Relaxed structures from a DFT study of the aqueous cleavage of the Hf-O bond of Hf(OH)3-OHf(OH)3 (a cluster model of HfO2) by H3PO4; no further explicit waters

They can include metastable forms and fragments. Learned potentials proposed many of the starting structures.

The products' complex (9 H, 2 Hf, 11 O and 1 P atoms, singlet), relaxed in B3LYP-D4 in a continuum of water:
23
pbc="F F F"
O -2.107 0.622 -1.354
Hf -1.799 -1.19 -0.527
O -3.485 -2.19 -0.339
O -0.521 -2.158 -1.713
O -0.933 -0.822 1.23
Hf 2.334 0.058 0.061
O 1.863 -0.8 -1.634
O 4.26 0.489 0.131
O 1.778 -1.19 1.511
O 1.25 1.764 0.261
P 0.036 2.59 0.761
O -0.715 1.712 1.84
O -0.937 2.766 -0.47
O 0.39 3.916 1.321
H -2.91 0.85 -1.847
H -3.92 -2.52 0.46
H -0.56 -3.09 -1.971
H 1.044 -1.344 -1.742
H 4.927 0.344 -0.556
H 2.23 -1.352 2.352
H -0.014 -1.109 1.446
H -0.835 0.733 1.603
H -1.376 1.92 -0.825

An intermediate (9 H, 2 Hf, 11 O and 1 P atoms, singlet), relaxed in B3LYP-D4 in a continuum of water:
23
pbc="F F F"
O -2.527 3.21 -0.095
Hf -1.449 1.568 -0.302
O -1.41 0.803 -2.163
O -2.015 0.016 0.889
O 0.433 1.72 0.2
Hf 1.785 0.314 0.575
O 3.116 0.784 -0.831
O 2.993 0.502 2.177
O 0.312 -0.292 2.264
O -0.227 -1.53 -2.346
P 0.12 -2.3 -1.007
O 1.184 -1.48 -0.247
O -1.197 -2.319 -0.123
O 0.528 -3.69 -1.324
H -2.278 4.089 0.225
H -2.056 0.978 -2.862
H -2.884 -0.045 1.314
H 4.014 0.468 -0.995
H 3.933 0.697 2.056
H -0.623 -0.271 1.933
H 0.44 -1.155 2.688
H -0.676 -0.627 -2.265
H -1.517 -1.44 0.24

An intermediate (9 H, 2 Hf, 11 O and 1 P atoms, singlet), relaxed in B3LYP-D4 in a continuum of water:
23
pbc="F F F"
O -0.92 3.426 -0.738
Hf -0.17 1.94 -1.819
O 1.841 1.823 -1.477
O -0.547 2.234 -3.752
O -0.937 0.227 -1.302
Hf -1.006 -1.078 0.201
O -2.607 -0.415 1.208
O -1.7 -2.659 -0.829
O -0.783 -2.562 1.996
O 2.717 0.486 0.45
P 1.66 -0.453 1.083
O 1.168 -1.561 0.142
O 2.495 -1.032 2.298
O 0.37 0.239 1.513
H -1.509 3.347 0.025
H 2.482 2.433 -1.871
H -0.708 3.094 -4.165
H -2.611 0.026 2.068
H -1.793 -2.671 -1.792
H -1.604 -2.864 2.417
H -0.237 -3.355 1.866
H 2.378 1.06 -0.365
H 2.02 -1.685 2.842

An intermediate (9 H, 2 Hf, 11 O and 1 P atoms, singlet), relaxed in B3LYP-D4 in a continuum of water:
23
pbc="F F F"
O -0.931 -1.168 2.878
Hf -0.049 0.47 -2.445
O -0.375 -1.524 -2.351
O 1.908 0.869 -2.139
O -0.911 0.994 -0.777
Hf -0.796 0.226 1.051
O -1.437 -1.681 0.073
O -2.362 1.109 1.901
O -0.814 1.33 -4.055
O 2.85 1.139 0.303
P 1.98 0.541 1.491
O 1.204 -0.7 0.958
O 2.871 0.347 2.667
O 0.749 1.493 1.749
H -1.413 -0.892 3.674
H -0.701 -2.059 -3.089
H 2.494 1.269 -2.797
H -1.271 -2.517 0.538
H -2.676 1.173 2.812
H -1.552 1.953 -4.128
H -1.083 -1.779 -0.865
H 2.457 1.054 -0.624
H -0.141 -1.649 3.176

An intermediate (9 H, 2 Hf, 11 O and 1 P atoms, singlet), relaxed in B3LYP-D4 in a continuum of water:
23
pbc="F F F"
O 0.236 1.977 -2.108
Hf -0.688 2.18 -0.347
O -0.569 4.014 0.309
O -2.566 1.592 -0.57
O 0.186 0.746 0.846
Hf -0.231 -1.449 0.696
O -2.161 -0.962 0.766
O -0.411 -3.364 1.197
O 0.692 -1.254 2.741
O -0.31 -1.561 -1.443
P 1.234 -1.584 -1.729
O 1.746 -1.471 -0.259
O 1.604 -0.264 -2.537
O 1.75 -2.745 -2.506
H 0.685 2.703 -2.568
H 0.029 4.507 0.887
H -3.355 2.111 -0.354
H -2.519 -0.163 0.334
H 0.199 -3.989 1.611
H 1.046 -2.04 3.19
H 1.22 -0.492 3.031
H 1.096 0.941 1.127
H 1.085 0.566 -2.315

An intermediate (9 H, 2 Hf, 11 O and 1 P atoms, singlet), relaxed in B3LYP-D4 in a continuum of water:
23
pbc="F F F"
O -0.749 1.904 -1.008
Hf -0.203 1.779 0.93
O 0.668 3.424 1.66
O -1.92 2.028 1.807
O 0.005 -0.274 1.554
Hf -0.143 -2.003 0.333
O 0.936 -3.535 0.95
O -1.984 -2.499 0.798
O 1.856 1.262 0.141
O 1.36 -1.898 -3.394
P 0.634 -1.215 -2.294
O 1.4 -1.066 -0.929
O 0.213 0.23 -2.784
O -0.631 -1.962 -1.739
H -1.65 2.166 -1.252
H 1.591 3.652 1.476
H -2.756 2.068 2.279
H 0.588 -4.343 1.355
H -2.901 -2.431 0.507
H 1.834 0.383 -0.344
H 2.291 1.905 -0.441
H -0.266 -0.424 2.477
H -0.173 0.849 -2.082

An intermediate (9 H, 2 Hf, 11 O and 1 P atoms, singlet), relaxed in B3LYP-D4 in a continuum of water:
23
pbc="F F F"
O -0.525 1.985 0.952
Hf -0.277 1.337 -0.97
O 1.74 1.116 -0.703
O -1.369 2.728 -1.901
O -1.216 -0.395 -0.738
Hf -1.085 -1.999 0.375
O -2.699 -2.242 1.491
O -0.775 -3.554 -0.824
O 0.341 0.813 -3.144
O 2.499 -0.091 1.441
P 1.389 -0.68 2.394
O 0.543 -1.672 1.548
O 2.011 -1.299 3.59
O 0.441 0.508 2.821
H 0.053 1.091 2.071
H 2.38 1.022 -1.423
H -1.143 3.291 -2.655
H -3.409 -1.608 1.668
H -1.112 -4.45 -0.683
H 0.904 0.034 -3.292
H -0.361 0.772 -3.815
H 2.189 0.376 0.582
H -0.52 2.917 1.215

An intermediate (9 H, 2 Hf, 11 O and 1 P atoms, singlet), relaxed in B3LYP-D4 in a continuum of water:
23
pbc="F F F"
O -2.257 -1.565 1.077
Hf -2.054 -0.36 -0.502
O -0.611 -1.173 -1.612
O -3.735 0.036 -1.435
O -1.018 1.317 0.063
Hf 1.293 1.493 0.016
O 1.115 1.039 -1.939
O 3.261 1.658 0.139
O 0.934 3.405 0.498
O 1.156 -0.214 1.193
P 1.278 -1.739 1.41
O 1.142 -2.424 -0.017
O 0.016 -2.185 2.259
O 2.515 -2.203 2.083
H -3.076 -1.934 1.439
H 0.021 -0.503 -1.967
H -3.984 -0.018 -2.368
H 1.876 1 -2.537
H 3.929 2.343 0.263
H 0.078 3.813 0.692
H -1.469 2.177 0.027
H 0.466 -2.001 -0.629
H -0.876 -1.961 1.846

An intermediate (9 H, 2 Hf, 11 O and 1 P atoms, singlet), relaxed in B3LYP-D4 in a continuum of water:
23
pbc="F F F"
O -1.029 -2.579 0.466
Hf -2.061 -0.842 0.443
O -1.473 0.014 2.122
O -4.032 -1.053 0.261
O -1.325 0.228 -1.061
Hf 0.231 1.315 -1.498
O -0.497 3.026 -2.169
O 0.899 2.251 0.385
O 1.126 0.708 -3.168
O 1.716 -0.259 -0.467
P 2.076 -0.763 1.079
O 1.309 0.227 1.921
O 1.462 -2.215 1.153
O 3.55 -0.858 1.226
H -1.14 -3.289 -0.183
H -0.498 0.135 2.198
H -4.7 -0.926 0.949
H -1.267 3.54 -1.887
H 1.062 1.575 1.125
H 1.498 -0.159 -3.381
H 2.231 -0.724 -1.151
H 0.373 2.985 0.744
H 0.489 -2.34 0.892

An intermediate (9 H, 2 Hf, 11 O and 1 P atoms, singlet), relaxed in B3LYP-D4 in a continuum of water:
23
pbc="F F F"
O 0.529 -1.219 2.075
Hf -1.228 -0.221 2.067
O -2.419 -1.357 0.912
O -1.942 0.18 3.874
O -0.654 1.275 0.931
Hf 0.728 1.615 -0.462
O 0.229 3.449 -0.97
O 0.887 1.07 -2.585
O 2.48 1.782 0.424
O 0.815 -1.473 -2.845
P 0.364 -1.913 -1.476
O 0.976 -0.761 -0.463
O 0.753 -3.249 -0.952
O -1.208 -1.668 -1.429
H 0.655 -2.098 2.463
H -1.658 -1.66 -0.531
H -1.994 1.012 4.363
H 0.519 4.068 -1.654
H 0.403 1.581 -3.253
H -3.052 -2.018 1.227
H 0.865 0.078 -2.842
H 0.95 -1.048 0.512
H 3.002 2.575 0.613

The products' complex (9 H, 2 Hf, 11 O and 1 P atoms, singlet), relaxed in B3LYP-D4 in a continuum of water:
23
pbc="F F F"
O -1.953 1.69 -0.47
Hf -0.347 2.252 0.567
O -0.515 4.111 1.159
O -0.196 1.044 2.178
O 1.224 1.902 -0.63
Hf -0.452 -2.086 -0.148
O -0.806 -4.02 0.002
O -2.101 -1.034 -0.122
O 0.04 -1.487 1.894
O -0.011 -1.736 -2.2
P 1.53 -1.451 -2.051
O 1.632 -1.626 -0.498
O 1.81 0.07 -2.403
O 2.417 -2.298 -2.891
H -2.747 2.223 -0.623
H 0.094 4.862 1.122
H -0.242 1.363 3.091
H -1.677 -4.435 0.087
H -2.169 -0.064 -0.284
H 0.897 -1.769 2.254
H -0.043 -0.478 2.067
H 2.107 2.219 -0.382
H 1.509 0.748 -1.719

The reactants' complex (9 H, 2 Hf, 11 O and 1 P atoms, singlet), relaxed in B3LYP-D4 in a continuum of water:
23
pbc="F F F"
O -2.142 -0.928 -0.673
Hf -1.867 1.044 -0.324
O -3.507 2.131 -0.489
O -0.444 1.547 -1.663
O -1.003 1.117 1.431
Hf 0.628 0.35 2.24
O 0.44 -1.629 2.285
O 0.968 0.983 4.089
O 2.114 0.711 0.92
O 2.501 -1.093 -0.884
P 1.282 -1.684 -1.681
O 0.694 -0.574 -2.627
O 0.185 -2.009 -0.594
O 1.713 -2.86 -2.471
H -2.793 -1.286 -1.294
H -3.953 2.688 0.165
H -0.544 2.24 -2.332
H 0.365 -2.047 1.406
H 0.607 1.767 4.525
H 2.897 1.255 1.086
H 2.324 -0.365 -0.19
H 0.291 0.269 -2.221
H -0.757 -1.626 -0.704
